| crystal | space group | case | functional | μ_h from full matrix elements [cm²/Vs] |
|---|---|---|---|---|
| 2H-MoS2 | P63/mmc | carriers: holes | full matrix elements in PBEsol, on HSE06's bands | 420 |
| PdO₂ (palladium(IV) oxide) | Pnnm | - | full matrix elements in PBEsol, on HSE06's bands | 230 |
| Ga₂AlP₃ | P3m1 | - | full matrix elements in PBEsol, on HSE06's bands | 200 |
| In₂GaAlTe₄ | P3m1 | carriers: holes | full matrix elements in PBEsol, on HSE06's bands | 160 |
| Cs4Rb4Au7Br | P-43m | carriers: holes | full matrix elements in PBEsol, on HSE06's bands | 91 |
| SnSi | F4̄3m | carriers: holes | full matrix elements in PBEsol, on HSE06's bands | 1700 |
| HgCd₂BeTe₄ | Pmm2 | carriers: holes | full matrix elements in PBEsol, on HSE06's bands | 210 |
| CdZnSi₂As₂P₂ | P1 | carriers: holes | full matrix elements in PBEsol, on HSE06's bands | 380 |
| 1T-tin(IV) sulfide | - | carriers: holes | full matrix elements in PBEsol, on HSE06's bands | 11 |
| ZrBr₂ (zirconium(II) bromide) | P6₃/mmc | carriers: holes | full matrix elements in PBEsol, on HSE06's bands | 1000 |
| CuAu₂TaTe₄ | P4̄2m | carriers: holes | full matrix elements in PBEsol, on HSE06's bands | 550 |
| SiAs4S4 | I-4 | carriers: holes | full matrix elements in PBEsol, on HSE06's bands | 49 |